Compound, Symmetry, experiment, Theory, Calculated band gap [eV]
B2 ScAg, -, -, WC, 0.00
ilmenite-type LiNbO3, R-3, "LiNbO3 (R3c): optical gap = 3.8 eV (single crystal, approximate, absorption edge at 330 nm)", HSE06@PBE, 5.86